Simulation summary

PET-OMAD-S (machine-learned potential) run on Ge3Si2C (P3m1) finished: volume per atom = 18.1 Å³/atom